DFT results

Q: What does MACE-MPA-0 (machine-learned potential) give for Rh3NiGa2 (P-3m1)?
A: The Voigt–Reuss–Hill shear modulus is 57.23 GPa, the aggregate Young's modulus Y (VRH) is 156.7 GPa, the elastic stiffness constant C11 is 303.9 GPa, the elastic stiffness constant C12 is 167.9 GPa, the elastic stiffness constant C13 is 129.9 GPa and the elastic stiffness constant C33 is 327.6 GPa.

Task: estimate the r²SCAN result for As(S) (site 2 of 4) in trigonal Bi4 S7 Sn1 (P-3m1, #164) (1 in every 21 substituted) (remark: doubtful: it includes the strain energy of another functional's geometry).
Answer: substitutional energy 1.25 eV

Q: What does HSE06+D3(BJ) give for a sheet of monoclinic Mo3 S10 Ta1 W1 (Cm, #8) (2 layers thick)?
A: The work function Φ is 6.06 eV.

Task: estimate the HSE06 result for Sn(Hf) (next to 1 C and 4 N) in monoclinic C3 Hf8 N4 (C2/m, #12) (1 in every 16 substituted).
Answer: density of states N(E) averaged over approximately E_F ± 0.4 eV 0.219 states/eV per atom